a-InGaZnO₄ cooled at a rate of 3 × 10¹² K/s, O atom (bonded to 2 In, 1 Ga and 1 Zn at 1.89 to 2.25 Å), defect-free, quenched sample 8; LAK on r2SCAN geometries (remark: such values missed their lab check; a learned potential made the glass); quadrupole coupling C_Q of ¹⁷O: 1.54 MHz
amorphous SiO₂ with 4.1 OH/nm², reaction O-H* + Hf(OiPr)4 → O-Hf(OiPr)3* + iPrOH (Hf(OiPr)4 = tetraisopropoxohafnium) at a full inhibitor layer of bis(dimethylamino)dimethylsilane (bound by SiMe2(NMe2)2 + H* → SiC4H12N* + C2H7N; 2.1 per nm²), less one molecule per cell,, 1.45 nm² cell; ωB97M-V//r2SCAN+rVV10 (remark: not checked against measurements; an unconfirmed saddle; crowded by its periodic images; one patch of a glass that a learned potential made; the reference layer relaxed to a lower form; the slab has a lower form); activation barrier (from the adsorbed state): 0.18 eV